the reaction CCHCHCCHCC* → CHCHC* + CCHCC* on Ru(10-15) was studied in harmonic transition-state theory on r²SCAN+rVV10//rev-vdW-DF2 (remark: the same calculation in rev-vdW-DF2 missed its lab check on barriers), where its lg(k_fwd/s⁻¹) at 200 °C equals 0.3, its lg(k_fwd/s⁻¹) at 300 °C equals 2.6, its lg(k_fwd/s⁻¹) at 400 °C equals 4.2 and its log10 of the reverse rate constant in s⁻¹ at 300 °C, per site at unit coverages equals 2.0.